Calculated properties

compound & symmetry & system & theory & result \\
\hline
BaPtIrGe2 & I-4m2 & - & r²SCAN+SOC & density of states within about 0.2 eV of the Fermi energy 0.385 states/eV per atom \\
Co2HfGa & P4/mmm & +1.5% biaxial strain in the (001) plane & BLYP & density of states within about 0.2 eV of the Fermi energy 0.893 states/eV per atom; average Fermi velocity 2.439 10⁵ m/s \\
Zr2Si2TeSe & P4mm & under biaxial strain of +2% in the (110) plane & LDA & density of states within about 0.2 eV of the Fermi energy 0.190 states/eV per atom \\
NbSiP & P4/nmm & +1.5% [001]/[110] shear strain & r²SCAN & density of states within about 0.2 eV of the Fermi energy 0.206 states/eV per atom; elastic strain energy 0.067 meV per atom; shearing stress 0.370 GPa \\
PtRhCu6 & P4/mmm & - & WC & density of states within about 0.2 eV of the Fermi energy 0.695 states/eV per atom \\
Zr4CN & I-4m2 & at the lattice parameters of Ti4CN & AM05 & density of states within about 0.2 eV of the Fermi energy 0.433 states/eV per atom \\
V7Pt & I4/mmm & - & GGA-PBEsol & density of states within about 0.2 eV of the Fermi energy 0.718 states/eV per atom; shear modulus (VRH average) 85.49 GPa; isotropic Young's modulus in the Voigt–Reuss–Hill (VRH) scheme 227.2 GPa; single-crystal elastic constant C11 322.8 GPa; single-crystal elastic constant C12 189.7 GPa; single-crystal elastic constant C13 150.0 GPa \\
TaSb2 & P4/nmm & - & HISS & density of states within about 0.2 eV of the Fermi energy 0.439 states/eV per atom \\